First-principles data

[r²SCAN] zinc-blende GaAs (space group F-43m), Nb on Ga's site: Bader charge on Nb for defect charge state q = +1 = 1.36 e, Bader charge on Nb for defect charge state q = 0 = 1.22 e
[ωB97X-D3(BJ)] homogeneous gas reaction in which CuCl oxidatively adds CH3CH2I to afford Cu(C2H5)ClI (remark: a species has a lower, rearranged form; a species is a high-lying triplet, not what would really form): q(Cu) (Hirshfeld, product) = 0.42 e
[r2SCAN + harmonic transition-state theory] N vacancy near the interface of Si3N4 on polar Al0.25Ga0.75N surfaces, 3.4 Å into the amorphous Si3N4 from interface 1, the metal face, (0001), of Al0.25Ga0.75N against Si3N4, total charge +2, reaction: H in the N vacancy → the vacancy + H on a nearby anion (remark: one path at one site in one model; only H's modes are counted; no tunnelling; not checked against measurements): hydrogen/deuterium rate ratio of the forward reaction at 125 °C = 1.9, hydrogen/deuterium rate ratio of the forward reaction at 400 °C = 1.6, reverse H/D kinetic isotope effect at 125 °C = 5.3, reverse H/D kinetic isotope effect at 400 °C = 2.7
[harmonic transition-state theory on r2SCAN+rVV10//rev-vdW-DF2] the reaction CH3C(O)CHO* → CH3C(CH)O* + O* on Cu(111) (remark: the same calculation in rev-vdW-DF2 missed its lab check on barriers): log10 of the forward rate constant in s⁻¹ at 200 °C = -2.7, log10 of the forward rate constant in s⁻¹ at 300 °C = 0.1, log10 of the forward rate constant in s⁻¹ at 400 °C = 2.0, log10 of the reverse reaction rate per site in s⁻¹ at unit coverages and 300 °C = 0.9, log10 of the reaction probability per gas-surface collision at 300 °C = -4.3
[HISS] interstitial H2 molecule in a-InZnO with In:Zn = 2:1 (remark: a learned potential made the glass; not checked against measurements; only 4 of 8 sites gave a value): standard deviation over sites beside voids of the lowest single-hop barrier (charge 0, from one H on metal and a hydroxyl to H2) = 0.35 eV, scatter (one standard deviation) among sites beside voids of the lowest single-step reaction barrier from H2 to one H on a metal atom and an OH group in charge state 0 = 0.10 eV, standard deviation σ over sites neighbouring voids of the smallest energy barrier for H2 to reach another site in one jump in the 0 charge state = 0.32 eV
[transition-state theory on r2SCAN+rVV10] otherwise uncovered silicon (001) surface with 2×1 periodicity, reaction SiH2Cl* → SiHCl* + H* (decomposition of an adsorbed fragment; the group's H moves to a surface Si atom that is three or more bonds from its site, and its Si atom bonds to a surface Si atom that is two bonds from its site) at the two atoms of one dimer (Ge-SiH2Cl and Ge-Cl), 2.36 nm² surface cell (remark: this method missed its lab check on barriers; a lower path may exist; other bonds change too): log10[k(400 °C)/s⁻¹] = 1.1, log10[k(600 °C)/s⁻¹] = 3.7, log10[k(800 °C)/s⁻¹] = 5.3, log10[k(1000 °C)/s⁻¹] = 6.4
[HSE06] α-germanium, interstitial zinc atom, total magnetic moment 1 μB for q = +1 and 0 μB for q = 0 (remark: such barriers missed their lab check, and real ones can be far lower): ΔEb for e⁻ capture (Marcus), initial charge state +1 = 2.48 eV
[r2SCAN-D4//ωB97X-D3(BJ)] the gas-phase oxidative addition Co(CH2CHCH2)(CO)2 + SiH4 → CoH(CH2CHCH2)(SiH3)(CO)2 (remark: the same calculation in ωB97M-V missed its lab check on transition metals' reaction enthalpies; the bond is only partly broken in the product): ΔH_rxn at 298 K = -43.5 kJ/mol